Calculated properties

MACE-MPA-0 (machine-learned potential) run on NbAuAl (I4mm) finished: lowest optical phonon at the zone centre (negative if imaginary) = 105.1 cm⁻¹
MACE-MPA-0 (machine-learned potential) run on BaIn2 (Imma), ε_biax = -1.5% in the (001) plane finished: lowest optical phonon at the zone centre (negative if imaginary) = 51.84 cm⁻¹
r²SCAN run on Ta6O (C2/m), +1.2% biaxial strain in the (001) plane finished: lowest optical phonon at the zone centre (negative if imaginary) = 101.2 cm⁻¹
rVV10 run on SnPtS3Se (Cm) finished: lowest optical phonon at the zone centre (negative if imaginary) = 84.72 cm⁻¹
PBEsol run on Pb4Se2STe (Cm) finished: lowest optical phonon at the zone centre (negative if imaginary) = 34.64 cm⁻¹
MACE-MPA-0 (machine-learned potential) run on Hf3MnO (Pm-3m) finished: lowest optical phonon at the zone centre (negative if imaginary) = 79.02 cm⁻¹
SevenNet-l3i5 (machine-learned potential) run on MgBi2F8 (C2/m) finished: lowest optical phonon at the zone centre (negative if imaginary) = 72.15 cm⁻¹
PBEsol run on Ti2ZnIn (P4/mmm) finished: lowest optical phonon at the zone centre (negative if imaginary) = 145.3 cm⁻¹
r²SCAN run on FeCoNi2 (P4/mmm), ε_biax = -2% in the (001) plane finished: lowest optical phonon at the zone centre (negative if imaginary) = 196.3 cm⁻¹
PET-OMat-S (machine-learned potential) run on pyrite-type zinc peroxide, ε_biax = +1% in the (001) plane finished: lowest optical phonon at the zone centre (negative if imaginary) = 116.3 cm⁻¹
PBEsol run on RaAuSeF (P4/nmm), ε_biax = -1.5% in the (110) plane finished: lowest optical phonon at the zone centre (negative if imaginary) = -58.68 cm⁻¹
PBEsol run on Cs2Ag2ZrS3Se (P1) finished: lowest optical phonon at the zone centre (negative if imaginary) = 30.17 cm⁻¹, mean electronic relative permittivity = 5.125, long-wavelength refractive index (mean over directions) = 2.264
HSE06+D3 run on NS (P21/c), at 3 GPa (remark: doubtful: a label or description may not fit the structure that was computed) finished: lowest optical phonon at the zone centre (negative if imaginary) = 100.3 cm⁻¹
WC run on YAuAgMg (F-43m) finished: lowest optical phonon at the zone centre (negative if imaginary) = 76.20 cm⁻¹
HSE06 run on NbZr2 (P6/mmm) finished: lowest optical phonon at the zone centre (negative if imaginary) = 70.44 cm⁻¹
PBEsol run on Ca3Mg2Cu2As4 (P-3m1) finished: lowest optical phonon at the zone centre (negative if imaginary) = 62.26 cm⁻¹, mean lattice thermal conductivity at 300 K = 3.921 W/(m K), lattice thermal conductivity across the c axis at 300 K = 4.686 W/(m K), lattice thermal conductivity along the c axis at 300 K = 2.392 W/(m K), mean lattice thermal conductivity at 300 K with a single isotope of each element = 3.957 W/(m K)